Compound, Symmetry, System, Functional, Remark, Result
SnNbS₂Se₂, P3m1, at p = 2 GPa, LDA, -, electronic DOS in a window of about ±0.2 eV centered on the Fermi energy 0.497 states/eV per atom
HgSrN, P4₂/mmc, -, PW91, -, electronic DOS in a window of about ±0.2 eV centered on the Fermi energy 0.304 states/eV per atom
Fe3Co3Ni2, Pmmm, -, r²SCAN, -, electronic DOS in a window of about ±0.2 eV centered on the Fermi energy 0.699 states/eV per atom; spin polarisation near the Fermi level -63.91 %; maximum local spin moment 2.876 μ_B
Ti₃Zn, Pmm2, "(001) biaxial strain, ε∥ = +1.5%, ε⊥ = 0", PBE, -, electronic DOS in a window of about ±0.2 eV centered on the Fermi energy 1.129 states/eV per atom; average electron speed at the Fermi level 1.377 10⁵ m/s; strain energy per atom 4.392 meV atom⁻¹; avg. in-plane stress (+ = tension) 3.498 GPa
AgCu₂Al, F4̄3m, at p = 6 GPa, r²SCAN, -, electronic DOS in a window of about ±0.2 eV centered on the Fermi energy 0.247 states/eV per atom; average electron speed at the Fermi level 13.06 10⁵ m/s
Mo2ReS5Se, P3m1, +5.4% shear strain between [1-100] and [0001], PBE+D3(BJ), -, electronic DOS in a window of about ±0.2 eV centered on the Fermi energy 0.361 states/eV per atom; spin polarisation near the Fermi level 23.34 %; maximum local spin moment 0.433 μ_B; strain energy per atom 4.618 meV atom⁻¹; shear stress 1.660 GPa
Ta2Nb3C2N3, Amm2, +1% biaxial strain in the (001) plane, PBE, -, electronic DOS in a window of about ±0.2 eV centered on the Fermi energy 0.508 states/eV per atom; strain energy per atom 4.405 meV atom⁻¹; avg. in-plane stress (+ = tension) 6.607 GPa
Ba₂NbTaO₆, P4/mmm, -, PBE, -, electronic DOS in a window of about ±0.2 eV centered on the Fermi energy 0.248 states/eV per atom
Mn₃IrAl₃Sn, P6̄m2, "biaxial ε∥ = -2.4%, (0001) plane", PBE, doubtful, electronic DOS in a window of about ±0.2 eV centered on the Fermi energy 0.668 states/eV per atom; spin polarisation near the Fermi level -3.54 %
L12 ZrIr₃, -, -, optB88-vdW, -, electronic DOS in a window of about ±0.2 eV centered on the Fermi energy 0.711 states/eV per atom; average electron speed at the Fermi level 5.115 10⁵ m/s
BaTiPCl, R3m, on the lattice of BaHfPCl, PBE, doubtful, electronic DOS in a window of about ±0.2 eV centered on the Fermi energy 0.571 states/eV per atom
KLaNb₂O₆, P4/mmm, -, r²SCAN, -, electronic DOS in a window of about ±0.2 eV centered on the Fermi energy 0.270 states/eV per atom
Ti4Si3Ge, Fmmm, -1.2% uniaxial strain along [001], PBEsol, -, electronic DOS in a window of about ±0.2 eV centered on the Fermi energy 0.574 states/eV per atom; strain energy per atom 0.616 meV atom⁻¹; longitudinal stress in uniaxial tension (+) or compression (−) -1.112 GPa
Fe₃Co₄Pt, Cmmm, "ε_[001] = -1.2%, uniaxial", AM05, -, electronic DOS in a window of about ±0.2 eV centered on the Fermi energy 0.690 states/eV per atom; spin polarisation near the Fermi level -46.77 %; maximum local spin moment 2.728 μ_B
ZrSiCSn, R3m, lattice parameters set to PbSiCSn values, rev-vdW-DF2, -, electronic DOS in a window of about ±0.2 eV centered on the Fermi energy 0.816 states/eV per atom; average electron speed at the Fermi level 2.576 10⁵ m/s
CrIr₃, Pm3̄m, -, revPBE, -, electronic DOS in a window of about ±0.2 eV centered on the Fermi energy 0.727 states/eV per atom; average electron speed at the Fermi level 5.482 10⁵ m/s; spin polarisation near the Fermi level 41.99 %; maximum local spin moment 1.784 μ_B
TiTaCo₆, P4/mmm, "ε_[100] = +1.5%, uniaxial", PBE, -, electronic DOS in a window of about ±0.2 eV centered on the Fermi energy 1.103 states/eV per atom
Pt2Al3, P-3m1, at 4 GPa, PBEsol, -, electronic DOS in a window of about ±0.2 eV centered on the Fermi energy 0.174 states/eV per atom
AuCu3-type LaSn₃, -, -, WC, doubtful, electronic DOS in a window of about ±0.2 eV centered on the Fermi energy 0.589 states/eV per atom
NaAg₄Sb₂, R3̄m, "ε_[11̄00] = +3%, uniaxial", PBEsol, -, electronic DOS in a window of about ±0.2 eV centered on the Fermi energy 0.287 states/eV per atom; strain energy per atom 1.970 meV atom⁻¹; longitudinal stress in uniaxial tension (+) or compression (−) 0.954 GPa
Ba₂WReO₆, Fm3̄m, -, PBE, -, electronic DOS in a window of about ±0.2 eV centered on the Fermi energy 0.339 states/eV per atom
ZrTi₃Si₄, Pm, "(001) biaxial strain, ε∥ = +1.5%, ε⊥ = 0", LDA, -, electronic DOS in a window of about ±0.2 eV centered on the Fermi energy 0.316 states/eV per atom
Nb₃Ni₃SnGeSi₂, Pm, -, PBEsol, -, electronic DOS in a window of about ±0.2 eV centered on the Fermi energy 0.604 states/eV per atom
LuCdGe, P6₃/mmc, lattice parameters set to LuAuGe values, PBEsol, -, electronic DOS in a window of about ±0.2 eV centered on the Fermi energy 0.432 states/eV per atom